First-principles data

## NiSeO2 (C2)
DFT-HSE06 results
magnitude of the largest Ni magnetic moment within atomic spheres: 1.62 μ_B

## NaPdF4 (P2_1/c, monoclinic)
DFT-HSE06 results
magnitude of the largest Pd magnetic moment within atomic spheres: 0.60 μ_B

## Cs2VCl3F (Immm)
DFT-HSE06 results
magnitude of the largest V magnetic moment within atomic spheres: 2.29 μ_B

## YbZnN (P4/nmm)
DFT-HSE06 results
magnitude of the largest Yb magnetic moment within atomic spheres: 0.98 μ_B

## YUCl6 (R-3, rhombohedral)
DFT-HSE06 results
magnitude of the largest U magnetic moment within atomic spheres: 2.73 μ_B

## CuTi3V2(PO4)6 (P1)
DFT-HSE06 results
magnitude of the largest V magnetic moment within atomic spheres: 2.29 μ_B
magnitude of the largest Cu magnetic moment within atomic spheres: 0.82 μ_B

## Rb3CrF6 (Fm-3m, cubic)
DFT-HSE06 results
magnitude of the largest Cr magnetic moment within atomic spheres: 2.43 μ_B

## KNaUF6 (P-3)
DFT-HSE06 results
magnitude of the largest U magnetic moment within atomic spheres: 1.69 μ_B

## KCdCrCl6 (P-31c, trigonal)
DFT-HSE06 results
magnitude of the largest Cr magnetic moment within atomic spheres: 2.77 μ_B

## CuIrF6 (C2/c, monoclinic)
DFT-HSE06 results
magnitude of the largest Cu magnetic moment within atomic spheres: 0.83 μ_B
magnitude of the largest Ir magnetic moment within atomic spheres: 0.54 μ_B

## Ni2GeF8 (C2/m, monoclinic)
DFT-HSE06 results
magnitude of the largest Ni magnetic moment within atomic spheres: 1.76 μ_B

## K3Mn2Cl2F5 (I4/mmm, tetragonal)
DFT-HSE06 results
magnitude of the largest Mn magnetic moment within atomic spheres: 4.21 μ_B

## Ca3Fe2Re2O12 (P1, triclinic)
DFT-HSE06 results
magnitude of the largest Fe magnetic moment within atomic spheres: 3.55 μ_B

## NiCo3O8 (Cmc21)
DFT-HSE06 results
magnitude of the largest Co magnetic moment within atomic spheres: 0.98 μ_B
magnitude of the largest Ni magnetic moment within atomic spheres: 0.23 μ_B
magnitude of the largest O magnetic moment within atomic spheres: 0.14 μ_B

## NaMn(CO3)2 (P-1, triclinic)
DFT-HSE06 results
magnitude of the largest Mn magnetic moment within atomic spheres: 3.40 μ_B

## Ag5Cu3HP4O16 (C2/c, monoclinic)
DFT-HSE06 results
magnitude of the largest Cu magnetic moment within atomic spheres: 0.78 μ_B